DFT results

- Zr4GaPN2 (P-6m2): r²SCAN real part of the dielectric function at 633 nm 3.4, imaginary dielectric function ε_2(633 nm) 20
- Cr2Ni9Al (P4/mmm): r²SCAN real part of the dielectric function at 633 nm -13, imaginary dielectric function ε_2(633 nm) 35